Calculated properties

## Li$_2$SrGeS$_4$ (I-42m, no. 121), point defect V$_{Sr}$
r2SCAN with HSE06 band edges results
remark: further charges may be stable
(−/2−) level relative to the valence band maximum: 0.90 eV
(−/2−) level's depth below the conduction band minimum: 2.35 eV

## chalcopyrite Ga$_{0.5}$Al$_{0.5}$As, point defect Mg$_{Ga}$
r2SCAN with HSE06 band edges results
(0/−) level relative to the valence band maximum: 0.05 eV
(0/−) level's depth below the conduction band minimum: 2.03 eV